Calculations on the band of the torsion of OH bonded to Si (mixed with the bend of OH bonded to Hf and Zr; one mode per cell) at the reacting site after the step Zr-O-H* + HfCl4 → Zr-O-HfCl3* + HCl (earlier: ZrCl4 binds at O-H and loses Cl as HCl, then H2O replaces the grafted group's Cl with OH, releasing HCl (three times)) on (101)-oriented alpha-cristobalite SiO2 with 4.9 Q3 Si-OH surface sites per nm² (1.6 nm² cell) with r2SCAN+rVV10 (remark: such values missed their lab check in r2SCAN+rVV10; the product may have lower forms; less sure, as it couples to atoms that were held) yield a harmonic frequency of 504 1/cm.

Calculations on a Zr atom (in C9H24N3Zr; bonded to 3 N, and to 2 N of the surface) of the adsorbed product of the step N-H* + Zr(NEtMe)4 → N-Zr(NEtMe)3* + HNEtMe on β-Si3N4(0001) with 6.0 NH2 and 6.0 NH per nm² (coverage 0.67 per nm²) with PBEsol ΔSCF on r2SCAN+rVV10 geometries (remark: not checked against measurements; the product may have lower forms; less sure for a transition metal in a compound) yield a core-level Zr 3d5/2 binding-energy shift (relative to Zr bonded to 4 N in gaseous Zr(NEtMe)4) of -0.89 eV.

With PBEsol (partly with r2SCAN force constants) + T-matrix and Boltzmann transport, we obtain for substitutional potassium on the zinc site in ZnO (charge -1, no free-carrier scattering, 1e20 defects/cm³) (remark: the same calculation in r2SCAN missed its lab check on dopants that give free carriers) a mean rate of pure mass-difference scattering of phonons by defects at 1.5 THz of 0.15 ns⁻¹, a mean rate of pure mass-difference scattering of phonons by defects at 2 THz of 0.50 ns⁻¹, a mean rate of pure mass-difference scattering of phonons by defects at 3 THz of 5.8 ns⁻¹ and a mean rate of pure mass-difference scattering of phonons by defects at 4 THz of 14 ns⁻¹.

With HSE06 on r2SCAN geometries, we obtain for an O atom (bonded to 1 In and 2 Ga; 3.64 Å from the defect) at an O vacancy holding two H (charge +2; as one H on metal and a hydroxyl; the missing O was bonded to 3 Ga; nearest metals Ga at 1.8 Å, Ga at 2.1 Å, Ga at 2.1 Å, Ga at 3.1 Å and Ga at 3.6 Å) in a-In-Ga-O (cation ratio In:Ga = 1:5) (remark: such values missed their lab check; a learned potential made the glass) a ¹⁷O quadrupole coupling constant (C_Q) of 5.82 MHz.

With r2SCAN+rVV10, we obtain for a loss peak (mostly the O-H stretch of OH bonded to two Al; the higher in wavenumber of 2 such) in the infrared difference spectrum (after less before, reacting groups only, field normal to the surface, 20 cm-1 line width) of the step O-H* + (O)2HfCl2* → (O)3HfCl* + HCl (earlier: HfCl4 binds at O-H and loses Cl as HCl, then the grafted group loses Cl as HCl to another O-H) on hydroxyl-covered (0001) face of alpha-Al2O3 with 15.3 bridged OH groups/nm² (1.4 nm² cell) (remark: such values missed their lab check in r2SCAN+rVV10; the product may have lower forms) a harmonic frequency of 3805 1/cm.

Calculations on thermal ALD of TaN on N-terminated ε-TaN(10-11) from Ta(CH3)3Cl2, then (CH3)2NNH2 (doses: 10 Pa for 2 s then 100 Pa for 10 s, with 5 s purges) with a mean-field microkinetic model on RPBE//rev-vdW-DF2 (worse than guessing on published processes) (remark: this model missed its lab check; the model lacks some of a nitride's states, so a lack of growth may be false; growth from the precursor alone may be false; the model has no sink for the precursor's carbon, so any that stays limits growth; no growth of TaN, with solid C favoured; that may be false, as this functional puts deposition too far uphill; not yet steady) yield a net N growth per cycle at 400 °C of 0.0062 atoms/nm² and a net Ta growth per cycle at 400 °C of 0.00 atoms/nm².

With DD-PBE0, we obtain for the F_O defect in amorphous InGaZnO4 (remark: a learned potential made the glass; not checked against measurements; some of the neutral vacancies are shallow in r2SCAN, and may ionise in a larger cell) a standard deviation over sites of the Fermi level, counted upwards from the conduction band minimum, at which the ion takes two electrons and parts into a neutral O vacancy and a distant ion (charge +1) of 0.23 eV.

With PBEsol on HSE06 geometries, we obtain for the complex formed by substitutional titanium on the silicon site and a native carbon interstitial in 4H-SiC (No. 186) (4H polytype, charge -1, spin 1/2, on the quasi-cubic site of Si, about Cs symmetry) an integrated spin density summed over all C sites of 0.62 electrons, an integrated spin density summed over all Si sites of 0.21 electrons and an integrated spin density summed over all Ti sites of 0.16 electrons.

Calculations on CH2OH adsorbed on Rh(211) precovered with 1.7 acac per nm² (1.78 nm² cell, acac: acetylacetonate) with RPBE//rev-vdW-DF2 (remark: the same calculation in rev-vdW-DF2 missed its lab check on clean surfaces; the clean surface's cell may differ in width) yield a change in adsorbate binding energy from the clean surface (positive = weakened, negative = strengthened) of 0.15 eV.

With RPBE//rev-vdW-DF2, we obtain for SiH3CH3 adsorbed on the Si-terminated TaSi2(10-12) surface precovered with 11.8 Si atoms/nm² (1.53 nm² cell) (remark: the same calculation in rev-vdW-DF2 missed its lab check on clean surfaces) an adsorption energy ΔE_ads (exothermic negative) of 0.24 eV.

With LAK ΔSCF on r2SCAN geometries, we obtain for an In atom (with a share of the trapped electrons; neighbours O at 2.11, 2.16, 2.23 and 2.54 Å; nearest metal In at 2.87 Å; 1.7 Å from the defect) at an O vacancy (charge 0; the missing O was bonded to 3 In; nearest metals In at 1.7 Å, In at 2.1 Å, In at 3.4 Å, In at 3.6 Å and In at 3.8 Å) in amorphous In-Zn oxide (In:Zn = 2:1) (remark: not checked against measurements; a learned potential made the glass; it may ionize in a larger cell) an In 3d core-level binding energy shift relative to the In average in the defect-free film of -0.54 eV.

With DD-RSH-CAM, we obtain for substitutional rhenium on the gallium site in ordered Ga0.5Al0.5Sb (No. 115) (an ordered alloy) (remark: a charge may not be stable) a lowest charge state that is stable of -1 e.